According to the study of adsorption in HSE06 (starting from r2SCAN's structures), the (100) surface of rock-salt HfN (Fm-3m) has a DFT-HSE06 adsorption energy of atomic hydrogen of -0.66 eV, a DFT-HSE06 adsorption energy of atomic nitrogen of 0.11 eV and an E_ads(H) − E_ads(N) (HSE06) of -0.77 eV.